Simulation summary

the electron-induced fragmentation of gas-phase SnCl into Cl⁺, a neutral tin atom and 2 outgoing electrons was studied in PBE0-D3(BJ)//ωB97X-D3(BJ) (remark: not checked against measurements; an atom's spin-orbit lowering may be too small), where its reaction threshold energy from thermochemistry at 0 K equals 16.86 eV.
Within HSE06 hybrid DFT, Co on a lattice site in diamond cubic Si (space group No. 227) (charge -1, spin 1, about Cs symmetry, nucleus: Si with 4 Si at 2.34 to 2.36 Å, 5.93 Å from the atom with the most spin) (remark: the isotropic part lacks core polarization) is found to have an isotropic hyperfine interaction with the ²⁹Si nucleus of -7.26 MHz and an anisotropic part b of the silicon-29 hyperfine interaction (where A∥ = a + 2b) of -0.85 MHz.
The reaction Hf* + 4 F* + Hhfac(g) → Hf vacancy + HfF3(hfac)(g) + HF(g) at a top Hf atom (originally bonded to 6 F) on amorphous HfF4 (1.39 nm² cell) was studied in RPBE//r2SCAN+rVV10 (remark: r2SCAN+rVV10 missed its lab check on which materials etch; one site of one small amorphous model), where its overall reaction energy per removed atom equals 0.92 eV.
Within PBEsol ΔSCF on r2SCAN geometries, a pair made of S incorporated on the N sublattice and interstitial N in wurtzite AlN (space group No. 186) (charge 0, atom: N with 1 S at 1.67 Å and 3 Al at 1.80 to 2.10 Å, 1.7 Å from the defect) (remark: such values missed their lab check; less sure, as charge may have moved towards the hole) is found to have a N 1s core-level binding energy shift from the defect-free crystal of -0.09 eV.
An O atom (bonded to 3 In; 3.81 Å from the defect) at an O vacancy holding one H (charge -1; as H on metal; the missing O was bonded to 3 In and 1 Zn; nearest metals In at 2.0 Å, In at 2.1 Å, Zn at 2.3 Å, In at 2.5 Å and Zn at 3.3 Å) in amorphous In-Ga-Zn oxide (In:Ga:Zn = 2:1:1) was studied in HSE06 on r2SCAN geometries (remark: such values missed their lab check; a learned potential made the glass; it may ionize in a larger cell; metals trap two of the electrons, and in HSE06 such forms are almost never as stable as charge +1; includes a lasting rearrangement of the glass), where its ¹⁷O C_Q equals 3.76 MHz.
the displacement of 2 H2O from [Zr(OH)2(H2O)6]²⁺(aq) by C2H5NO2(aq) to form [Zr(C2H5NO2)(OH)2(H2O)4]²⁺(aq) (ligand, in any protonation state: glycinate) was studied in ωB97M-V/C-PCM//B3LYP-D4 with no outer waters (remark: not checked against measurements, and ωB97M-V/SMD's mean absolute error on binding constants is 8.1 log units), where its common logarithm of the reaction equilibrium constant at 25 °C equals 11.1.
Within r2SCAN+rVV10, the reaction [C4H10N]H* + HfCp(NMe2)3 → [C4H10N]Hf(C5H5)(NMe2)2* + HNMe2 (HfCp(NMe2)3 = (cyclopentadienyl)tris(dimethylamido)hafnium) at a full inhibitor layer of butylamine (bound by BuNH2 → C4H11N*; 1.7 per nm²) on a-Si3N4 with an areal density of 4.3 per nm² for NH2 and 4.3 per nm² for NH (1.16 nm² cell) (remark: not checked against measurements; a product has no bond to the surface, and might desorb; its edge-sharing tetrahedra may be unusually reactive; one patch of a glass that a learned potential made; other bonds change too; the slab has a lower form) is found to have a reaction energy to the adsorbed products, relative to the separated reactants of -0.72 eV and a reaction energy from the separated reactants to the separated products of -0.30 eV.
Within r2SCAN meta-GGA, substitutional H on an O site (H_O) in low-density amorphous InGaZnO4 (4.75 g/cm³) (remark: a learned potential made the glass; not checked against measurements; the RPA puts such levels lower in energy; some of its traps are shallow in r2SCAN, and may ionise in a larger cell) is found to have a standard deviation of the (+1/-1) charge transition level over sites of 0.25 eV and a σ[ε(+1/-1)] over sites, any downhill hops included for each charge state of 0.26 eV.
the gas-phase reaction IrO2 → Ir + O2 was studied in transition-state theory on PBE0-D3(BJ) with Lindemann falloff (remark: the same calculation in ωB97M-V missed its lab check on main-group rates), where its log10 of the pressure-dependent rate constant in s⁻¹ at 300 °C and 100 Pa of N2 equals -30.5.
Within HSE06 hybrid DFT, B19 MoIr (space group Pmma) (remark: not checked against measurements) is found to have a combined area of the spin-up and spin-down Fermi surfaces of 43.9 Å⁻², a Fermi velocity averaged over the Fermi surface of 7.84 ×10⁵ m/s and a Fermi-level DOS per atom of 0.545 states/(eV atom).
the gas-phase reaction BH2I → BH2 + I was studied in PBE0-D3(BJ) (remark: not checked against measurements), where its enthalpy change for the reaction at 298 K equals 359.5 kJ mol⁻¹ and its entropy of reaction at 298 K and 1 bar equals 121 J/(mol K).
Within transition-state theory on r2SCAN+rVV10, WOCl4 adsorbed on amorphous Al2O3 with 7.2 OH per nm² (1.11 nm² cell) (remark: not checked against measurements; includes a surface proton's move; one patch of a glass that a learned potential made; the slab has a lower form) is found to have an Arrhenius activation energy for molecular desorption (250 °C) of 1.64 eV, a base-10 logarithm of the Arrhenius A factor for non-dissociative desorption in s⁻¹ at 250 °C of 18.0, a log10(k_des/s⁻¹) for molecular desorption at 150 °C of -1.5, a log10(k_des/s⁻¹) for molecular desorption at 250 °C of 2.3, a log10(k_des/s⁻¹) for molecular desorption at 350 °C of 4.8 and a log10(k_des/s⁻¹) for molecular desorption at 450 °C of 6.6.
Within CCSD(T)//ωB97X-D3(BJ), the electron-induced dipolar dissociation of gaseous ReOCl2 into Cl⁻ and ReOCl⁺ (remark: not checked against measurements; some of this molecule's thresholds have a large triples correction) is found to have a reaction threshold energy from thermochemistry at 0 K of 9.70 eV.
the perovskite polymorph of PbTiO3 ((001) film at 0% biaxial strain, space group Amm2, pseudocubic axes a ≤ b, single domain at 0 K and fixed strain) was studied in r2SCAN+rVV10 with PBEsol's Born charges and ε∞ (remark: this method missed its lab check; the cell is polar, so this may be a frozen ferroelectric's response), where its cross-plane relative permittivity εr from the D–E chord between ±1 MV/cm equals 297, its electric-field-induced polarisation normal to the film plane at 1 MV/cm equals 26.24 μC/cm2 and its electrostatic energy density stored at 1 MV/cm along the film normal equals 11.39 J/cm³.
Within a collision-limit estimate on ωB97M-V//PBE0-D3(BJ), the gas-phase reaction SiHBr3 → SiBr3 + H (remark: not checked against measurements) is found to have a log10 of the upper-bound first-order rate constant (s⁻¹) in the high-pressure limit at 200 °C of -24.1, a log10 of the upper-bound first-order rate constant (s⁻¹) in the high-pressure limit at 300 °C of -16.9 and a log10 of the upper-bound first-order rate constant (s⁻¹) in the high-pressure limit at 400 °C of -11.9.
single H adatom on a freestanding 1T-HfSe2 monolayer was studied in HSE06 hybrid DFT (remark: such sites, shapes and spins missed their lab check), where its perpendicular height of the H atom above the sheet's outermost atomic plane for q = -1 equals 0.62 Å and its Bader partial charge on the H atom, cell charge -1 equals -0.37 e.